Compound; Symmetry; Case; Theory; Remark; Result
MgYInCu; F-43m; -; DFT-r2SCAN; -; phonon-limited resistivity at 300 K 18.6 μΩ cm
ordered ZnSe0.5Te0.5; P3m1; at 1 GPa; DFT-HSE06; -; change in volume -1.789 %
ZrAuGa; F-43m; -; PET-OMat-S (machine-learned potential); -; "longitudinal speed of sound in a polycrystal 4.406 km/s; transverse speed of sound in a polycrystal 2.248 km/s; elastic Debye temperature 272.4 K"
CsTlSe; C2/m; -; DFT-PBEsol; -; electron effective mass 0.48 electron masses
NaAgCdSiS2Se2; P1; -; DFT-PBEsol; without LO-TO splitting; highest zone-center phonon 506 cm⁻¹
PbTiF6; Fm-3m; -; DFT-PBEsol; -; volume 20.1 Å³ per atom
In4BSb5; Imm2; under biaxial strain of +0.5% in the (001) plane; HSE03; -; "density of states within about 0.2 eV of the Fermi level 0.017 states/eV per atom; energy relative to the unstrained cell 0.364 meV/atom; mean in-plane stress, positive in tension 0.373 GPa"
AgMg2GaO4; I-42m; -; DFT-PBEsol; without LO-TO splitting; highest zone-center phonon 631 cm⁻¹
Ca5MgS6; C2/m; -; DFT-PBEsol; -; "hole mass (harmonic mean over directions) 0.479 m_e; shear modulus (Hill average) 42.09 GPa; Young's modulus (Hill average) 103.4 GPa; Poisson's ratio (Hill average) 0.229; longitudinal speed of sound in a polycrystal 6.683 km/s"
CdMg2Zn2S2Te3; Cm; -; DFT-PBEsol; -; formation energy -0.69 eV per atom
MgMoN2; P63/mmc; +3% biaxial strain in the (0001) plane, other dimensions held; HSE12; -; calculated band gap 0.89 eV
Ti3Ir2Pt; P4/mmm; under biaxial strain of -1.2% in the (001) plane; DFT-PBEsol; -; volume 14.6 Å³ per atom